Calculated properties

compound & symmetry & method & result \\
\hline
LaZr5 & P-6m2 & DFT (r2SCAN) & free-carrier plasma energy without interband screening 3.09 eV; lowest of the three principal unscreened plasma energies 2.26 eV; energy of the lowest plasmon mode 9.77 eV; quasi-static Q_LSPR (−ε_1/ε_2) at 633 nm 0.36; solar absorptance of an opaque sample 33 %; T_lum (film thickness 10 nm) 17 % \\
SrPt2SnBi & P21/m & r2SCAN+rVV10 & free-carrier plasma energy without interband screening 3.84 eV; lowest of the three principal unscreened plasma energies 2.52 eV; energy of the lowest plasmon mode 11.80 eV; quasi-static Q_LSPR (−ε_1/ε_2) at 633 nm 0.40; solar absorptance of an opaque sample 40 %; T_lum (film thickness 10 nm) 34 % \\
BaAu2SnSi & P4/nmm & DFT (r2SCAN) & free-carrier plasma energy without interband screening 5.27 eV; lowest of the three principal unscreened plasma energies 4.55 eV; energy of the lowest plasmon mode 11.85 eV; quasi-static Q_LSPR (−ε_1/ε_2) at 633 nm 0.14; solar absorptance of an opaque sample 40 %; T_lum (film thickness 10 nm) 32 % \\
Mo5Pt4 & I4/mmm & DFT (r2SCAN) & free-carrier plasma energy without interband screening 4.31 eV; lowest of the three principal unscreened plasma energies 4.21 eV; energy of the lowest plasmon mode 13.09 eV; quasi-static Q_LSPR (−ε_1/ε_2) at 633 nm 0.20; solar absorptance of an opaque sample 30 %; T_lum (film thickness 10 nm) 13 % \\
HfRhPdGa & I-4m2 & DFT (r2SCAN) & free-carrier plasma energy without interband screening 1.81 eV; lowest of the three principal unscreened plasma energies 1.59 eV; energy of the lowest plasmon mode 14.24 eV; solar absorptance of an opaque sample 47 %; T_lum (film thickness 10 nm) 18 %; spectral extent of optical hyperbolicity 0.00 eV \\
Ca4CuZn3 & Pmm2 & DFT (r2SCAN) & free-carrier plasma energy without interband screening 4.65 eV; lowest of the three principal unscreened plasma energies 3.34 eV; energy of the lowest plasmon mode 10.82 eV; quasi-static Q_LSPR (−ε_1/ε_2) at 633 nm 1.5; solar absorptance of an opaque sample 26 %; T_lum (film thickness 10 nm) 46 % \\
MgNbCoIr & F-43m & DFT (r2SCAN) & free-carrier plasma energy without interband screening 2.68 eV; energy of the lowest plasmon mode 15.87 eV; solar absorptance of an opaque sample 47 %; T_lum (film thickness 10 nm) 16 %; average interband ε₂ between 800 and 2500 nm 27 \\
TiAuZnAl & Pmmm & DFT (r2SCAN) & free-carrier plasma energy without interband screening 4.04 eV; lowest of the three principal unscreened plasma energies 3.09 eV; energy of the lowest plasmon mode 13.97 eV; quasi-static Q_LSPR (−ε_1/ε_2) at 633 nm 0.09; solar absorptance of an opaque sample 44 %; T_lum (film thickness 10 nm) 32 % \\
BaRhZn2Ga & P4/mmm & DFT (r2SCAN) & free-carrier plasma energy without interband screening 3.00 eV; lowest of the three principal unscreened plasma energies 2.82 eV; energy of the lowest plasmon mode 11.99 eV; solar absorptance of an opaque sample 58 %; T_lum (film thickness 10 nm) 28 %; spectral extent of optical hyperbolicity 0.00 eV \\
Ca2Au4ZnAl3 & P-4m2 & DFT (r2SCAN) & free-carrier plasma energy without interband screening 5.38 eV; lowest of the three principal unscreened plasma energies 4.47 eV; energy of the lowest plasmon mode 8.39 eV; quasi-static Q_LSPR (−ε_1/ε_2) at 633 nm 1.1; solar absorptance of an opaque sample 27 %; T_lum (film thickness 10 nm) 31 % \\
ErRu2P2 & I4/mmm & DFT (r2SCAN) & free-carrier plasma energy without interband screening 4.39 eV; lowest of the three principal unscreened plasma energies 3.81 eV; energy of the lowest plasmon mode 21.06 eV; solar absorptance of an opaque sample 49 %; T_lum (film thickness 10 nm) 32 %; spectral extent of optical hyperbolicity 0.00 eV \\
Pt2ScO6 & P-31m & DFT (r2SCAN) & free-carrier plasma energy without interband screening 1.53 eV; lowest of the three principal unscreened plasma energies 1.31 eV; energy of the lowest plasmon mode 10.22 eV; solar absorptance of an opaque sample 79 %; T_lum (film thickness 10 nm) 80 %; spectral extent of optical hyperbolicity 0.00 eV \\
In3Ga4Sn4 & Amm2 & DFT (r2SCAN) & free-carrier plasma energy without interband screening 6.47 eV; lowest of the three principal unscreened plasma energies 5.57 eV; energy of the lowest plasmon mode 12.64 eV; quasi-static Q_LSPR (−ε_1/ε_2) at 633 nm 1.9; solar absorptance of an opaque sample 12 %; T_lum (film thickness 10 nm) 11 % \\
ScPt7P2 & I4/mmm & DFT (r2SCAN) & free-carrier plasma energy without interband screening 4.41 eV; lowest of the three principal unscreened plasma energies 4.28 eV; energy of the lowest plasmon mode 16.60 eV; solar absorptance of an opaque sample 44 %; T_lum (film thickness 10 nm) 19 %; spectral extent of optical hyperbolicity 0.00 eV \\
CsNa3Hg & P21/m & DFT (r2SCAN) & free-carrier plasma energy without interband screening 2.58 eV; lowest of the three principal unscreened plasma energies 1.97 eV; energy of the lowest plasmon mode 4.46 eV; extent of the optically clear region above the plasmon energy 8.32 eV; quasi-static Q_LSPR (−ε_1/ε_2) at 633 nm 1.5; solar absorptance of an opaque sample 30 % \\
Sr5Ag3 & I4/mcm & DFT (r2SCAN) & free-carrier plasma energy without interband screening 2.41 eV; lowest of the three principal unscreened plasma energies 2.27 eV; energy of the lowest plasmon mode 4.46 eV; extent of the optically clear region above the plasmon energy 0.00 eV; quasi-static Q_LSPR (−ε_1/ε_2) at 633 nm 1.2; solar absorptance of an opaque sample 31 % \\
Y3PdIn3Si2 & P-62m & DFT (r2SCAN) & free-carrier plasma energy without interband screening 3.21 eV; lowest of the three principal unscreened plasma energies 2.77 eV; energy of the lowest plasmon mode 13.57 eV; solar absorptance of an opaque sample 47 %; T_lum (film thickness 10 nm) 22 %; spectral extent of optical hyperbolicity 0.00 eV \\
CaPtSi & Pnma & DFT (r2SCAN) & free-carrier plasma energy without interband screening 4.22 eV; lowest of the three principal unscreened plasma energies 3.47 eV; energy of the lowest plasmon mode 15.54 eV; quasi-static Q_LSPR (−ε_1/ε_2) at 633 nm 0.55; solar absorptance of an opaque sample 42 %; T_lum (film thickness 10 nm) 45 % \\
Ti4ZnN2 & Cmcm & DFT (r2SCAN) & free-carrier plasma energy without interband screening 3.05 eV; lowest of the three principal unscreened plasma energies 1.99 eV; energy of the lowest plasmon mode 15.55 eV; solar absorptance of an opaque sample 45 %; T_lum (film thickness 10 nm) 24 %; spectral extent of optical hyperbolicity 0.00 eV \\
Ca2NiSn3 & Fmmm & DFT (r2SCAN) & free-carrier plasma energy without interband screening 3.11 eV; lowest of the three principal unscreened plasma energies 2.82 eV; energy of the lowest plasmon mode 12.54 eV; quasi-static Q_LSPR (−ε_1/ε_2) at 633 nm 0.00; solar absorptance of an opaque sample 52 %; T_lum (film thickness 10 nm) 31 % \\
scandium monoselenide (ScSe) & P63/mmc & DFT (r2SCAN) & free-carrier plasma energy without interband screening 3.59 eV; lowest of the three principal unscreened plasma energies 3.13 eV; energy of the lowest plasmon mode 2.53 eV; extent of the optically clear region above the plasmon energy 0.00 eV; quasi-static Q_LSPR (−ε_1/ε_2) at 633 nm 0.58; solar absorptance of an opaque sample 53 % \\
MgZrAgZn & F-43m & DFT (r2SCAN) & free-carrier plasma energy without interband screening 4.87 eV; energy of the lowest plasmon mode 12.98 eV; quasi-static Q_LSPR (−ε_1/ε_2) at 633 nm 0.13; solar absorptance of an opaque sample 44 %; T_lum (film thickness 10 nm) 29 %; average interband ε₂ between 800 and 2500 nm 22 \\
Ba2CuSb3 & Fmmm & r2SCAN+rVV10 & free-carrier plasma energy without interband screening 2.44 eV; lowest of the three principal unscreened plasma energies 1.15 eV; energy of the lowest plasmon mode 10.80 eV; solar absorptance of an opaque sample 56 %; T_lum (film thickness 10 nm) 32 %; spectral extent of optical hyperbolicity 0.00 eV \\
Pd8PtIn2 & C2/m & DFT (r2SCAN) & free-carrier plasma energy without interband screening 4.13 eV; lowest of the three principal unscreened plasma energies 3.55 eV; quasi-static Q_LSPR (−ε_1/ε_2) at 633 nm 0.52; solar absorptance of an opaque sample 32 %; T_lum (film thickness 10 nm) 26 %; spectral extent of optical hyperbolicity 0.00 eV \\
Y5Cu4Au & P4/mmm & DFT (r2SCAN) & free-carrier plasma energy without interband screening 4.92 eV; lowest of the three principal unscreened plasma energies 4.40 eV; energy of the lowest plasmon mode 11.99 eV; quasi-static Q_LSPR (−ε_1/ε_2) at 633 nm 0.64; solar absorptance of an opaque sample 38 %; T_lum (film thickness 10 nm) 53 % \\
BaRuZn2Ga & P4/mmm & DFT (r2SCAN) & free-carrier plasma energy without interband screening 3.92 eV; lowest of the three principal unscreened plasma energies 3.58 eV; energy of the lowest plasmon mode 11.98 eV; interband absorption edge 0.49 eV; solar absorptance of an opaque sample 61 %; T_lum (film thickness 10 nm) 42 % \\
BaPd3Si2 & C2/m & DFT (r2SCAN) & free-carrier plasma energy without interband screening 3.42 eV; lowest of the three principal unscreened plasma energies 2.48 eV; energy of the lowest plasmon mode 12.30 eV; quasi-static Q_LSPR (−ε_1/ε_2) at 633 nm 0.63; solar absorptance of an opaque sample 38 %; T_lum (film thickness 10 nm) 40 % \\
δ-TaN & Fm-3m & DFT (r2SCAN) & free-carrier plasma energy without interband screening 10.99 eV; energy of the lowest plasmon mode 17.70 eV; quasi-static Q_LSPR (−ε_1/ε_2) at 633 nm 4.9; solar absorptance of an opaque sample 7 %; T_lum (film thickness 10 nm) 27 %; average interband ε₂ between 800 and 2500 nm 15 \\
Ba2Cu3ZnGe4 & P-4m2 & DFT (r2SCAN) & free-carrier plasma energy without interband screening 4.78 eV; lowest of the three principal unscreened plasma energies 3.12 eV; energy of the lowest plasmon mode 12.38 eV; quasi-static Q_LSPR (−ε_1/ε_2) at 633 nm 0.32; solar absorptance of an opaque sample 42 %; T_lum (film thickness 10 nm) 45 % \\
Au6ZnGe2 & C2/m & DFT (r2SCAN) & free-carrier plasma energy without interband screening 6.12 eV; lowest of the three principal unscreened plasma energies 5.80 eV; quasi-static Q_LSPR (−ε_1/ε_2) at 633 nm 0.71; solar absorptance of an opaque sample 28 %; T_lum (film thickness 10 nm) 21 %; spectral extent of optical hyperbolicity 0.00 eV \\
Ti4C2As & Cmcm & DFT (r2SCAN) & free-carrier plasma energy without interband screening 2.70 eV; lowest of the three principal unscreened plasma energies 2.15 eV; energy of the lowest plasmon mode 20.71 eV; solar absorptance of an opaque sample 48 %; T_lum (film thickness 10 nm) 28 %; spectral extent of optical hyperbolicity 0.00 eV \\
B2 CuZn & - & DFT (r2SCAN) & free-carrier plasma energy without interband screening 9.87 eV; energy of the lowest plasmon mode 2.49 eV; interband absorption edge 2.47 eV; extent of the optically clear region above the plasmon energy 0.00 eV; quasi-static Q_LSPR (−ε_1/ε_2) at 633 nm 12; solar absorptance of an opaque sample 16 % \\